- gadolinium-doped AlN, hexagonal BN-like polymorph with planarity enforced, 33.3% cation-site doping, clamped to the wurtzite phase's (0001) plane at 0% biaxial strain, one quasi-random Al32Gd16N48 cell: GGA-PBEsol (remark: not checked against measurements) ΔE relative to the wurtzite film 342.7 meV per formula unit
- alpha-Al$_2$O$_3$ [R$\bar{3}$c, rhombohedral], magnesium interstitial, in the lowest form on its migration path: GGA-PBEsol (remark: not checked against measurements) lowest of the three principal elastic dipole components, charge +2, Fermi level pinned to the VBM (positive = lattice dilation) 6.1 eV, elastic dipole P$_{mid}$ (intermediate eigenvalue, positive for outward expansion of the crystal), charge +2, E$_F$ = VBM 6.1 eV, largest principal elastic dipole component, q = +2, Fermi level referenced to and set at the VBM (positive sign for lattice dilation) 37.0 eV
- bare Mo(110), O atom (in CH3O; bonded to C, and to 3 Mo of the surface) of reacted Si(nPr)(OMe)3 (split into C5H13O2Si (on Mo) and CH3O (on Mo)), coverage 0.65 per nm²: r2SCAN on r2SCAN+rVV10 geometries (remark: other products may be lower) Bader effective charge of oxygen in the ground state -1.20 e, Bader charge on O in the core-hole state, including the charge of the hole -0.77 e, gain in QTAIM electron population of the adsorbate due to the core hole (exaggerates the charge transfer) 0.52
- bare, unpassivated (110) RuAl, Cl atom (bonded to Si, and to Ru of the surface; one of 2 alike) of intact adsorbed SiMe2Cl2, coverage 1.00 per nm²: r2SCAN ΔSCF on r2SCAN+rVV10 geometries (remark: its lab check passed, but had no case like this; at best metastable, as a reacted form is lower) Cl 2p3/2 binding energy (referenced to the Fermi level, calibrated to one measured line) 200.45 eV
- a regular O atom near the interface of amorphous HfO2 on amorphous InGaZn4O7, 2.0 Å into the amorphous InGaZn4O7 from interface 2, total charge +1, reaction: O-H → H on another O, sought towards the channel's middle: HISS (remark: one path at one site in one model; the reactants have a lower arrangement; not checked against measurements) E$_a$ (forward) 0.94 eV, total-energy change from initial to final state -0.30 eV
- PhSH adsorbed on Si(100)-(2×1), with one OH and one H on each dimer, and every OH on the same side of the row, coverage 0.85 per nm², intact: HSE06-D3//r2SCAN+rVV10 (remark: not checked against measurements) adsorption energy (negative if bound) -0.74 eV
- N_O in low-density a-InGaZnO$_4$ (5.53 g/cm³), at an O site originally bonded to Ga at 1.88 Å, Zn at 1.99 Å, Ga at 2.02 Å, In at 2.31 Å, Fermi level at the conduction band minimum, against ½N2 and ½O2: r²SCAN (remark: a learned potential made the glass; not checked against measurements, and a related check on crystals missed; one site in one model) formation energy at charge +1 5.11 eV, formation energy at charge -1 3.74 eV
- NH$_2$⁻ formation from WF(NH$_2$) by gas-phase DEA with loss of neutral WF: B2GP-PLYP-D3(BJ)//ωB97X-D3(BJ) (remark: not checked against measurements; a ground state's spin is unsure) thermodynamic energy threshold E$_{thr}$ at 0 K 3.97 eV
- interstitial molecular N$_2$ in amorphous In-Ga-Zn-O with In:Ga:Zn of 2:3:1, at a site beside a void where it rests at charge 0 as an N2 molecule, with N bonded to no metal, and N bonded to no metal, Fermi level at the conduction band minimum, against N2 gas: DD-PBE0 (remark: a learned potential made the glass; not checked against measurements; without dispersion; one site in one model; includes a lasting rearrangement of the glass) formation energy at charge 0 1.36 eV
- amorphous In-Ga-Zn oxide (In:Ga:Zn = 4:1:1), In atom (neighbours O at 2.06, 2.06, 2.16 and 2.20 Å; H at 2.05 Å; nearest metal Ga at 3.23 Å; 2.05 Å from the defect) at an O vacancy holding two H (charge 0; as two H on metals; the missing O was bonded to 4 In; nearest metals In at 2.2 Å, In at 2.2 Å, In at 2.2 Å, In at 2.3 Å and In at 3.7 Å): LAK on r2SCAN geometries (remark: such values missed their lab check, which had only other elements; a learned potential made the glass; includes a lasting rearrangement of the glass) ¹¹⁵In nuclear quadrupole coupling constant (C_Q) 207 MHz, asymmetry parameter of the nuclear quadrupole interaction 0.81
- o-HfO$_2$ [Pca2$_1$, orthorhombic], V$_{O}$-mediated C$_{O}$ diffusion, path: the lowest for long-range travel along one line, charge 0: GGA-PBEsol (remark: not checked against measurements) barrier height for migration 1.48 eV
- Σ97 (978)[11-2] symmetric tilt grain boundary in bcc Ta: r²SCAN (remark: this method missed its lab check; may depend on the cell's size) specific grain boundary energy 1.449 J m⁻², excess volume per unit area 0.16 Å
- Ge [Fd$\bar{3}$m, cubic], in uniaxial strain normal to (110), lateral lattice held: RPBE true stress at 1.2% tensile strain 1.36 GPa, true stress at 3% tensile strain 3.18 GPa, true stress at 6% tensile strain 5.77 GPa, true stress at 9% tensile strain 7.72 GPa, true stress at 12% tensile strain 9.20 GPa, true stress at 15% tensile strain 10.4 GPa
- dissociative (e,2e) ionization of gas-phase Ir(C$_2$H$_4$) to Ir⁺ and neutral C$_2$H$_4$: r2SCAN-D4//ωB97X-D3(BJ) (remark: not checked against measurements; a ground state's spin is unsure) thermodynamic energy threshold E$_{thr}$ at 0 K 11.05 eV
- splitting of surface-bound NbF into adsorbed niobium and fluorine atoms on Si-terminated NbSi$_2$(10$\bar{1}$2): harmonic transition-state theory on rev-vdW-DF2 (remark: this method missed its lab check on barriers; the surface itself rearranges; the saddle has no imaginary mode on a rigid slab; an earlier saddle may be higher) log10 of the reverse rate constant in s⁻¹ at 300 °C, per site at unit coverages 13.1
- the reaction BH2OCH(CH2N(CH3)2)(CH3)* → BHOCH(CH2N(CH3)2)(CH3)* + H* on Ni(111): harmonic transition-state theory on rev-vdW-DF2 (remark: this method missed its lab check on barriers) log₁₀ of the forward rate constant k$_f$ (s⁻¹) at 200 °C 13.0, log₁₀ of the forward rate constant k$_f$ (s⁻¹) at 300 °C 13.1, log₁₀ of the forward rate constant k$_f$ (s⁻¹) at 400 °C 13.1, log10 of the reverse rate constant in s⁻¹ at 300 °C, per site at unit coverages 9.1, log10 of the reactive uptake coefficient per gas-surface collision at T = 300 °C 0.0
- amorphous InGaZnO_x (In/Ga/Zn molar ratio 5/1/3), O atom (bonded to 3 In and 1 Zn at 2.08 to 2.35 Å), defect-free, quenched sample 2: HSE06 on r2SCAN geometries (remark: such values missed their lab check; a learned potential made the glass; the sign means little, as η is near 1) C_Q(¹⁷O) -2.87 MHz
- Si0.5Ge0.5(100)-(2×1), with one Cl on each dimer atom, etch step Cl2(g) → Cl (on the site's neighbour Ge and the site's own Ge) + Cl (on the site's own Ge), with the surface's Ge-Ge parted (the first reaction of Cl2 near the Ge-Si back bond of (*Ge)(*Si)GeCl2; once the site has reacted with 1 Cl2), at a site with one Ge that starts bonded to Cl at 2.18, Cl at 2.27, Si at 2.44 and Ge at 2.52 Å, 1.22 nm² cell: transition-state theory on HSE06-D3(BJ)//r2SCAN+rVV10 (remark: r2SCAN+rVV10 missed its lab check on barriers; another bond may react more easily; includes the strain of a crowded layer; one random arrangement of the alloy) log₁₀[r(1 Torr, 25 °C)/s⁻¹] for reaction from the gas phase (r per free site) -6.7, log₁₀[r(1 Torr, 250 °C)/s⁻¹] for reaction from the gas phase (r per free site) -2.9, log₁₀[r(1 Torr, 600 °C)/s⁻¹] for reaction from the gas phase (r per free site) -0.6, log10 of the forward rate constant (s⁻¹) at 25 °C, starting from the adsorbed reactant 0.1, log10 of the forward rate constant (s⁻¹) at 250 °C, starting from the adsorbed reactant 5.1
- α-quartz SiO$_2$, substitutional gold on the silicon site, charge 0, spin 1/2, about C1 symmetry, nucleus: Au with 4 O at 1.88 to 1.92 Å, part of the defect, 1.88 Å from the atom with the most spin: DD-PBE0 on HSE06 geometries N↑ − N↓ in the atom's Voronoi cell 0.270 electrons
- amorphous In-Ga oxide (In:Ga = 2:1), O atom (bonded to 2 In and 1 Ga at 1.86 to 2.10 Å), defect-free, quenched sample 1: r²SCAN (remark: such values missed their lab check; a learned potential made the glass) C_Q(¹⁷O) 5.54 MHz, asymmetry parameter of the nuclear quadrupole interaction 0.38
- fluorinated beta-Ga$_2$O$_3$(010), 11.6 F/nm², ligand transfer F* + SiCl4 → Cl* + SiFCl3, which hands Cl to a top Ga atom (originally bonded to 3 F and 2 O), 1.37 nm² cell: transition-state theory on HSE06-D3(BJ)//r2SCAN+rVV10 (remark: r2SCAN+rVV10 missed its lab check on barriers; the surface is metastable, as it has a lower form) log10 of the rate of passing over the activation barrier in s⁻¹ per available site, gas reactant at 1 Torr, 150 °C 3.3, log10 of the rate of passing over the activation barrier in s⁻¹ per available site, gas reactant at 1 Torr, 250 °C 2.8, log10 of the rate of passing over the activation barrier in s⁻¹ per available site, gas reactant at 1 Torr, 350 °C 2.4, base-10 logarithm of the forward rate constant in s⁻¹ at 150 °C, with the adsorbed state as the initial state 7.9, base-10 logarithm of the forward rate constant in s⁻¹ at 250 °C, with the adsorbed state as the initial state 8.9, base-10 logarithm of the forward rate constant in s⁻¹ at 350 °C, with the adsorbed state as the initial state 9.5
- capacitor stack at 0 V (film: wurtzite AlN (0001), both electrodes: N-terminated WN (0001)), 8 cation planes thick, NiAs-type WN strained to fit the film, abrupt single-domain model: RPBE on r2SCAN+rVV10 geometries (remark: the same calculation in r2SCAN+rVV10 missed its lab check; an electrode reconstructed; sensitive to spin; includes any change in the interface's bonding) change in electron Schottky barrier height on polarization reversal (P away from minus toward the electrode) -0.08 eV
- zinc-blende InAs, vacant As lattice site, charge +1, no free-carrier scattering, 1e20 defects/cm³: PBEsol (partly with r2SCAN force constants) + T-matrix and Boltzmann transport (remark: the same calculation in r2SCAN missed its lab check on dopants that give free carriers; the defect's scattering is probably a little low; the host's gap nearly or wholly closes in this functional; a lower structure may have been missed; this charge state may not be the stable one) phononic thermal conductivity k$_{ph}$ at 200 K 9.19 W/mK, phononic thermal conductivity k$_{ph}$ at 400 K 5.58 W/mK, phononic thermal conductivity k$_{ph}$ at 600 K 4.04 W/mK
- clean GaN(0001)-2×2 with Ga adatoms, band of the Ga-O stretch of OH bonded to Ga (one mode per cell) at the reacting site after the step H2O(g) → OH* + H* (at an adatom and the nearest rest atom (bare Ga and bare Ga)), 1.0 nm² cell: GGA-PBEsol (remark: not checked against measurements; the product may have lower forms) integrated IR absorption intensity per cell, polarised along the surface normal 8.5 km/mol